First-principles data

Q: What does r2SCAN give for Gd2CoGe2 in C2/m?
A: The rigidity modulus is 60 GPa and the elastic modulus (E) is 145 GPa.

Task: estimate the r2SCAN result for Y2SiIBr in P3m1.
Answer: ρ 4.31 g/cm3, energy above the lowest-energy combination of other phases 3 meV atom⁻¹ and cohesive energy (E_coh) 4.58 eV/atom

Task: estimate the PBEsol result for Rh3TiTe6 in P-31c.
Answer: ρ 8.28 g/cm3 and density of states at the Fermi level 0.63 per eV per atom

Q: What does r2SCAN+rVV10 give for Cs2PtBi2 in Cmmm (no spin)?
A: The ρ is 7.39 g/cm3, the cohesive energy (E_coh) is 2.93 eV/atom and the density of states at the Fermi level is 0.844 per eV per atom.

Task: estimate the PBE result for BaLaPt2 in Fm-3m.
Answer: magnetic moment per atom 0.00 μ_B/atom

Q: What does r2SCAN give for Na3GaH6 in Cc?
A: The rigidity modulus is 8.1 GPa and the elastic modulus (E) is 21 GPa.

Q: What does r2SCAN give for MnP-type IrSi in Pnma?
A: The heat of formation is -0.73 eV/atom.
In the lab, IrSi (Pnma) shows a formation enthalpy of -128 kJ/mol (298 K).

Q: What does PBE give for Cs5GdS4 in Cmc21?
A: The magnetic moment per atom is 0.70 μ_B/atom.

Q: What does r2SCAN give for BaWO4 in I41/amd?
A: The magnetic moment per atom is 0.00 μ_B/atom.

Task: estimate the r2SCAN+U result for K2FeF5 in C2/m.
Answer: magnetic moment per atom 0.00 μ_B/atom

Task: estimate the HSE06 result for RbAu3S2 in P-3m1.
Answer: calculated band gap 2.35 eV

Task: estimate the r2SCAN+rVV10 result for RbCrCl3 in P21/c.
Answer: magnetic moment per atom 0.00 μ_B/atom

Q: What does r2SCAN give for Tc2GaC in P63/mmc?
A: The heat of formation is 0.04 eV/atom.

Task: estimate the linear response in PBEsol result for BaRuP in P4/nmm.
Answer: electron-phonon coupling constant λ 0.26

Task: estimate the r2SCAN result for vaterite-type YBO3 in C2/c.
Answer: heat of formation -3.38 eV/atom

Q: What does r2SCAN+U+rVV10 give for CsFe2OCl5 in C2/m?
A: The maximum local magnetic moment is 3.75 Bohr magnetons, the saturation magnetisation μ_0M_s is 0.00 T and the E(lowest non-FM order) − E(FM) is -114 meV per magnetic atom.